Calculated properties

With DFT (PBEsol), we obtain for ScB2AlN4 [P-42m, tetragonal] a stiffness matrix element C13 of 167.0 GPa, a stiffness matrix element C33 of 454.4 GPa and a stiffness matrix element C44 of 35.12 GPa.

With DFT-LDA, we obtain for ReSTe [R3m] a stiffness matrix element C13 of 41.61 GPa, a stiffness matrix element C33 of 76.10 GPa, a stiffness matrix element C44 of 10.09 GPa and a ν_H of 0.328.

With DFT (PBE), we obtain for BeZnSeTe [P3m1, trigonal] a stiffness matrix element C13 of 26.04 GPa, a stiffness matrix element C33 of 126.7 GPa, a stiffness matrix element C44 of 26.71 GPa, a ν_H of 0.257, a polycrystalline longitudinal sound velocity of 4.439 km/s and a shear sound speed (polycrystalline) of 2.539 km/s.

Calculations on AlIn2P2As [P3m1, trigonal] with DFT (PBE) yield a stiffness matrix element C13 of 32.98 GPa, a stiffness matrix element C33 of 122.3 GPa, a stiffness matrix element C44 of 28.16 GPa, a ν_H of 0.275, a calculated Vickers hardness (empirical relation) of 4.912 GPa and a polycrystalline longitudinal sound velocity of 4.948 km/s.

With DFT (PBEsol), we obtain for Bi3Al2In [P3m1, trigonal] (remark: doubtful) a stiffness matrix element C13 of 24.03 GPa, a stiffness matrix element C33 of 74.48 GPa and a stiffness matrix element C44 of 17.01 GPa.

With DFT (PBEsol), we obtain for Ru2WTi [P4/mmm, tetragonal] a stiffness matrix element C13 of 227.7 GPa, a stiffness matrix element C33 of 376.1 GPa and a stiffness matrix element C44 of 119.9 GPa.

Calculations on FeMnBa2O6 [P4/mmm, tetragonal] with DFT (PBEsol) yield a stiffness matrix element C13 of 109.6 GPa, a stiffness matrix element C33 of 255.2 GPa, a stiffness matrix element C44 of 123.7 GPa and a largest local magnetic moment (spin contribution) of 2.695 μB.

Calculations on Al3As2Sb [I-4m2, tetragonal] with AM05 yield a stiffness matrix element C13 of 47.13 GPa, a stiffness matrix element C33 of 94.41 GPa, a stiffness matrix element C44 of 44.80 GPa, a ν_H of 0.265, a calculated Vickers hardness (empirical relation) of 5.349 GPa and a polycrystalline longitudinal sound velocity of 5.329 km/s.

With DFT (PBEsol), we obtain for AgCuAl [P3m1] a stiffness matrix element C13 of 79.95 GPa, a stiffness matrix element C33 of 218.0 GPa, a stiffness matrix element C44 of 37.31 GPa, a direction-averaged ω_p of 7.666 eV, an ab-plane unscreened plasma frequency of 7.427 eV and a Drude plasma frequency for light polarized along c of 8.123 eV.

With DFT (PBEsol), we obtain for WC-type tungsten mononitride (lattice parameters set to WC values) a stiffness matrix element C13 of 263.5 GPa, a stiffness matrix element C33 of 739.3 GPa, a stiffness matrix element C44 of 112.9 GPa, a ν_H of 0.307, a polycrystalline longitudinal sound velocity of 6.091 km/s and a shear sound speed (polycrystalline) of 3.215 km/s.

Calculations on HfTe2 (hafnium ditelluride) [P-3m1, trigonal] with PBE+D3(BJ) yield a stiffness matrix element C13 of 13.94 GPa, a stiffness matrix element C33 of 55.42 GPa and a stiffness matrix element C44 of 22.38 GPa.

With DFT (PBE), we obtain for InScN2 [R-3m, rhombohedral] a stiffness matrix element C13 of 87.23 GPa, a stiffness matrix element C33 of 352.5 GPa, a stiffness matrix element C44 of 93.44 GPa, a ν_H of 0.243, a polycrystalline longitudinal sound velocity of 7.183 km/s and a shear sound speed (polycrystalline) of 4.184 km/s.

With PBE+D3(BJ), we obtain for In2Ga2SSe3 [P3m1] a stiffness matrix element C13 of 11.89 GPa, a stiffness matrix element C33 of 35.34 GPa and a stiffness matrix element C44 of 10.30 GPa.

With r2SCAN meta-GGA, we obtain for Y2GaN3 [I4/mmm] a stiffness matrix element C13 of 109.7 GPa, a stiffness matrix element C33 of 301.4 GPa, a stiffness matrix element C44 of 117.0 GPa, a ν_H of 0.224, a polycrystalline longitudinal sound velocity of 7.158 km/s and a shear sound speed (polycrystalline) of 4.271 km/s.

With DFT (PBEsol), we obtain for MgBaAg2P2O8 [P-3m1, trigonal] a stiffness matrix element C13 of 65.34 GPa, a stiffness matrix element C33 of 136.1 GPa, a stiffness matrix element C44 of 28.94 GPa, a ν_H of 0.343, a polycrystalline longitudinal sound velocity of 5.182 km/s and a shear sound speed (polycrystalline) of 2.534 km/s.

Calculations on ZnSiN2 (zinc silicon nitride) [P3m1, trigonal] with DFT (PBE) yield a stiffness matrix element C13 of 76.81 GPa, a stiffness matrix element C33 of 367.4 GPa, a stiffness matrix element C44 of 72.17 GPa, a ν_H of 0.268, a polycrystalline longitudinal sound velocity of 7.850 km/s and a shear sound speed (polycrystalline) of 4.420 km/s.

With r2SCAN meta-GGA, we obtain for TiNbN2 [P4/mmm, tetragonal] a stiffness matrix element C13 of 147.3 GPa, a stiffness matrix element C33 of 656.9 GPa, a stiffness matrix element C44 of 126.1 GPa, a ν_H of 0.275, a polycrystalline longitudinal sound velocity of 8.823 km/s and a shear sound speed (polycrystalline) of 4.912 km/s.

When CdTe (zincblende, F-43m) is measured, the Poisson's ratio is 0.41, the longitudinal speed of sound is 3.35 km/s and the transverse speed of sound is 1.7 km/s (300 K). With DFT-LDA, we obtain for wurtzite cadmium telluride [P63mc, hexagonal] a stiffness matrix element C13 of 31.47 GPa, a stiffness matrix element C33 of 80.12 GPa, a stiffness matrix element C44 of 12.82 GPa, a ν_H of 0.351, a polycrystalline longitudinal sound velocity of 3.314 km/s and a shear sound speed (polycrystalline) of 1.586 km/s.

Calculations on 1T-platinum ditelluride with vdW-DF-cx yield a stiffness matrix element C13 of 46.69 GPa, a stiffness matrix element C33 of 59.06 GPa, a stiffness matrix element C44 of 37.72 GPa and a ν_H of 0.288.

With PBE+D3(BJ), we obtain for GaIn3Se3S [P3m1, trigonal] a stiffness matrix element C13 of 12.35 GPa, a stiffness matrix element C33 of 36.94 GPa, a stiffness matrix element C44 of 10.34 GPa and a ν_H of 0.264.

Calculations on Mg3SSeTe [P3m1, trigonal] with DFT (PBEsol) yield a stiffness matrix element C13 of 30.71 GPa, a stiffness matrix element C33 of 76.37 GPa, a stiffness matrix element C44 of 11.60 GPa, a ν_H of 0.356, a polycrystalline longitudinal sound velocity of 4.498 km/s and a shear sound speed (polycrystalline) of 2.127 km/s.

Calculations on HgMgS2 [R3m, rhombohedral] with DFT (PBEsol) yield a stiffness matrix element C13 of 40.81 GPa, a stiffness matrix element C33 of 86.37 GPa, a stiffness matrix element C44 of 14.05 GPa, a ν_H of 0.372, a polycrystalline longitudinal sound velocity of 3.997 km/s and a shear sound speed (polycrystalline) of 1.804 km/s.

With WC, we obtain for MoZrN2 [P-6m2, hexagonal] a stiffness matrix element C13 of 124.1 GPa, a stiffness matrix element C33 of 535.1 GPa, a stiffness matrix element C44 of 78.89 GPa, a ν_H of 0.372, a polycrystalline longitudinal sound velocity of 6.956 km/s and a shear sound speed (polycrystalline) of 3.138 km/s.

Calculations on SnSi4C5 [I-4] with DFT (PBEsol) yield a stiffness matrix element C13 of 129.3 GPa, a stiffness matrix element C33 of 349.9 GPa, a stiffness matrix element C44 of 207.8 GPa, a ν_H of 0.187, a calculated Vickers hardness (empirical relation) of 24.15 GPa and a polycrystalline longitudinal sound velocity of 9.839 km/s.